First-principles data

DFT (r2SCAN) gives orthorhombic ScAlB₄ (space group Cmmm) a net moment of 0.00 μB per atom. DFT (r2SCAN) predicts that cubic TiOsIrAl (space group F-43m) has a net moment of 0.00 μB per atom.